Within PBE, CoNi2Si2 in I4/mmm (at 3 GPa) is found to have a lattice parameter along the a axis of 3.406 angstrom, a cell parameter along the c axis of 10.40 angstrom, a crystal density of 6.397 g/cm3, a mean nearest-neighbour (NN) spacing of 2.328 angstrom and a Co-site bond length averaged over the 16 nearest neighbours of 2.882 angstrom.

In6GaSbAs6 in R3m (at 0.5 GPa) was studied in r2SCAN, where its lattice parameter along the a axis equals 4.312 angstrom, its cell parameter along the c axis equals 73.87 angstrom, its crystal density equals 5.570 g/cm3, its mean nearest-neighbour (NN) spacing equals 2.612 angstrom, its minimum distance from In to its nearest neighbors equals 2.637 angstrom and its longest center-to-vertex distance in the In coordination polyhedron equals 2.829 angstrom.

Within PBE, monoclinic HfTi3O8 in P2/m (+2.4% isotropic strain within the (001) plane) is found to have a lattice parameter along the a axis of 4.804 angstrom, a unit cell dimension b of 3.121 angstrom, a cell parameter along the c axis of 9.126 angstrom, a crystal density of 5.461 g/cm3, a mean nearest-neighbour (NN) spacing of 1.997 angstrom and a minimum distance from Ti to its nearest neighbors of 1.987 angstrom.

Within PBE, monoclinic Ag4CuNiSn2 in Pm (-3.6% isotropic strain within the (001) plane) is found to have a lattice parameter along the a axis of 4.886 angstrom, a unit cell dimension b of 4.479 angstrom, a cell parameter along the c axis of 6.372 angstrom, a crystal density of 9.419 g/cm3, a mean nearest-neighbour (NN) spacing of 2.778 angstrom and a minimum distance from Ni to its nearest neighbors of 2.692 angstrom.

rhombohedral SnSi6C7 in R3m (+2% isotropic strain within the (0001) plane) was studied in r2SCAN, where its lattice parameter along the a axis equals 3.212 angstrom, its cell parameter along the c axis equals 54.08 angstrom, its crystal density equals 3.829 g/cm3, its mean nearest-neighbour (NN) spacing equals 1.899 angstrom, its minimum distance from C to its nearest neighbors equals 1.843 angstrom and its longest center-to-vertex distance in the C coordination polyhedron equals 2.062 angstrom.

trigonal Te in P3_121 was studied in PBE+D3(BJ), where its lattice parameter along the a axis equals 4.305 angstrom, its cell parameter along the c axis equals 5.961 angstrom, its crystal density equals 6.643 g/cm3, its mean nearest-neighbour (NN) spacing equals 2.931 angstrom, its minimum distance from Te to its nearest neighbors equals 2.931 angstrom and its longest center-to-vertex distance in the Te coordination polyhedron equals 2.931 angstrom. Experiment gives it a = 4.456, c = 5.927 Å (A8, 298 K) and a density of 6.24 g/cm³ (hexagonal (trigonal symmetry), 298 K).

rhombohedral MnZnTe2 in R-3m (ε_[0001] = +0.8%, uniaxial) was studied in PBEsol, where its lattice parameter along the a axis equals 3.879 angstrom, its cell parameter along the c axis equals 20.40 angstrom, its crystal density equals 7.038 g/cm3, its mean nearest-neighbour (NN) spacing equals 2.783 angstrom, its minimum distance from Mn to its nearest neighbors equals 2.753 angstrom and its longest center-to-vertex distance in the Mn coordination polyhedron equals 2.753 angstrom.

trigonal W3ReS2Se6 in P3m1 was studied in PBE+D3(BJ), where its lattice parameter along the a axis equals 3.231 angstrom, its cell parameter along the c axis equals 25.25 angstrom, its crystal density equals 9.281 g/cm3 and its mean nearest-neighbour (NN) spacing equals 2.491 angstrom.